Simulation summary

With r2SCAN, we obtain for an O vacancy with added N near the interface of amorphous ZrO2 on amorphous Al2O3 (0.1 Å into the amorphous Al2O3 from interface 1) (remark: one site in one model; a metastable level in HSE06; the defect moves or rebonds away from this site; includes a wider rearrangement of the stack; an unsure charge correction; its depth differs with its charge; the same calculation in HSE06 missed its lab check) a (+5/+4) charge transition level above the a-ZrO2 VBM of 0.90 eV and a (+4/+3) charge transition level above the a-ZrO2 VBM of 0.95 eV.